Computed values

reaction Ga(OH)2(H2O)-AsH2 + CH3COOH (aq, Ga-As cleavage, GaAs cluster model), 3 further explicit waters, etchant at 1 mol/L, a path on which the metal first binds the new group / ωB97M-V/C-PCM//B3LYP-D4 (remark: this method missed its lab check; the change with temperature is unreliable; a lower path may exist; the metal has fewer neighbors than in many solids, so may react far more easily than its film; the metal may hold too few waters; ωB97M-V's barriers on metals are below measured ones) / log10 of the pseudo-first-order Eyring rate constant per bond in s⁻¹ at 80 °C and 1 mol/L etchant -4.8
HF-mediated Si–O bond hydrolysis in Si(OSiH3)2(OH)–OSiH3 (SiO2 cluster model) in water, 3 further explicit waters, etchant at 1 mol/L, associative path / r²SCAN-D4/SMD//B3LYP-D4 (remark: this method missed its lab check; the change with temperature is unreliable) / log10 of the pseudo-first-order Eyring rate constant per bond in s⁻¹ at 80 °C and 1 mol/L etchant -0.2
aqueous cleavage of the Si-O bond of Si(CH=CH2)(OH)2-OSiH3 (a cluster model of a low-k film or a silane's monolayer) by water (helped by H3PO4), 3 further explicit waters, etchant at 1 mol/L, associative path / LC-ωPBE-D3(BJ)/SMD//B3LYP-D4 (remark: this method missed its lab check; the change with temperature is unreliable) / log10 of the pseudo-first-order Eyring rate constant per bond in s⁻¹ at 80 °C and 1 mol/L etchant -1.6 / log10 of the pseudo-first-order Eyring rate constant per bond in s⁻¹ at 160 °C and 1 mol/L etchant -1.2
aqueous-phase rupture of the Sn–N linkage in Sn(OH)3-NHSn(OH)3, a molecular model of surface-oxidised tin nitride, by HF together with H3O⁺, 3 further explicit waters, etchant at 1 mol/L, its parts already together, a path on which the metal first binds the new group / ωB97M-V/C-PCM//B3LYP-D4 (remark: this method missed its lab check; the change with temperature is unreliable; the metal has fewer neighbors than in many solids, so may react far more easily than its film; the metal may hold too few waters; ωB97M-V's barriers on metals are below measured ones; forms with a further bridge, which can be much lower, were left out) / common logarithm of the transition-state theory (TST) rate per bond per second with 1 molar pre-associated etchant at 80 °C 0.0